First-principles data

DFT-r2SCAN predicts that Ba₃Pd₄In₄ (No. 71) has an interband imaginary permittivity ε″ at 3 eV of 13 and an interband imaginary permittivity ε″ at 5 eV of 4.2.
DFT-r2SCAN predicts that Ca₆AgGa₅ (No. 65) has an interband imaginary permittivity ε″ at 0.5 eV of 59, an interband imaginary permittivity ε″ at 0.75 eV of 30, an interband imaginary permittivity ε″ at 1 eV of 18, an interband imaginary permittivity ε″ at 1.25 eV of 15, an interband imaginary permittivity ε″ at 1.5 eV of 13 and an interband imaginary permittivity ε″ at 2 eV of 9.9.
DFT-r2SCAN predicts that Ir3Zn5 (I4/mmm) has an interband imaginary permittivity ε″ at 3 eV of 11 and an interband imaginary permittivity ε″ at 5 eV of 7.3.
DFT-r2SCAN predicts that La₂Ni₄As₃P (No. 115) has an interband imaginary permittivity ε″ at 3 eV of 11 and an interband imaginary permittivity ε″ at 5 eV of 8.5.
DFT-r2SCAN predicts that Pt₃Si₂ (No. 63) has an interband imaginary permittivity ε″ at 3 eV of 13 and an interband imaginary permittivity ε″ at 5 eV of 8.7.
DFT-r2SCAN gives AgCu₃S₃ (No. 148) an interband imaginary permittivity ε″ at 3 eV of 2.7 and an interband imaginary permittivity ε″ at 5 eV of 4.9.
DFT-r2SCAN gives YbNi₂ (No. 227) an interband imaginary permittivity ε″ at 0.5 eV of 60, an interband imaginary permittivity ε″ at 0.75 eV of 50, an interband imaginary permittivity ε″ at 1 eV of 50, an interband imaginary permittivity ε″ at 1.25 eV of 35, an interband imaginary permittivity ε″ at 1.5 eV of 25 and an interband imaginary permittivity ε″ at 2 eV of 20.
r2SCAN+rVV10 predicts that La₅HgTe₄ (No. 87) has an interband imaginary permittivity ε″ at 0.5 eV of 37, an interband imaginary permittivity ε″ at 0.75 eV of 39, an interband imaginary permittivity ε″ at 1 eV of 29, an interband imaginary permittivity ε″ at 1.25 eV of 16, an interband imaginary permittivity ε″ at 1.5 eV of 11 and an interband imaginary permittivity ε″ at 2 eV of 5.3.
r2SCAN+rVV10 gives PtIrTe₄ (No. 10) an interband imaginary permittivity ε″ at 0.5 eV of 12, an interband imaginary permittivity ε″ at 0.75 eV of 22, an interband imaginary permittivity ε″ at 1 eV of 28, an interband imaginary permittivity ε″ at 1.25 eV of 27, an interband imaginary permittivity ε″ at 1.5 eV of 25 and an interband imaginary permittivity ε″ at 2 eV of 21.
DFT-r2SCAN predicts that Sc₄Ni₂PdZn (No. 166) has an interband imaginary permittivity ε″ at 0.5 eV of 48, an interband imaginary permittivity ε″ at 0.75 eV of 21, an interband imaginary permittivity ε″ at 1 eV of 11, an interband imaginary permittivity ε″ at 1.25 eV of 7.7, an interband imaginary permittivity ε″ at 1.5 eV of 6.8 and an interband imaginary permittivity ε″ at 2 eV of 8.4.
DFT-r2SCAN gives SrCu12 (I4/mmm) an interband imaginary permittivity ε″ at 0.5 eV of 122, an interband imaginary permittivity ε″ at 0.75 eV of 75, an interband imaginary permittivity ε″ at 1 eV of 45, an interband imaginary permittivity ε″ at 1.25 eV of 25, an interband imaginary permittivity ε″ at 1.5 eV of 12 and an interband imaginary permittivity ε″ at 2 eV of 11.
DFT-r2SCAN gives La₂MgCu₂ (No. 127) an interband imaginary permittivity ε″ at 0.5 eV of 83, an interband imaginary permittivity ε″ at 0.75 eV of 55, an interband imaginary permittivity ε″ at 1 eV of 47, an interband imaginary permittivity ε″ at 1.25 eV of 28, an interband imaginary permittivity ε″ at 1.5 eV of 18 and an interband imaginary permittivity ε″ at 2 eV of 9.7.